First-principles data

Task: estimate the DFT-PBEsol result for Ni_Co (site 3 of 3) in Mn₂Fe₉Co₅ (P4/mmm, no. 123) (1 out of 10).
Answer: lattice constant a 5.617 Å, lattice constant c 5.554 Å, mean distance from the doped site to its 8 nearest neighbours 2.441 Å and change in volume per atom -0.009 %

Task: estimate the vdW-DF-cx result for Si_S in PtS (platinous sulfide) (P4₂/mmc, no. 131) (1 out of 16) (remark: doubtful: it includes the strain energy of another functional's geometry).
Answer: substitution energy 1.86 eV

Q: What does SevenNet-l3i5 (machine-learned potential) give for S substituting for O (next to 1 Ir) in Ba2IrO4 (I4/mmm) (1 in 20)?
A: The substitution energy is 1.82 eV.

Q: What does r²SCAN+rVV10 give for Co_Ga in zincblende gallium monophosphide (1 out of 27)?
A: The substitution energy is 1.64 eV.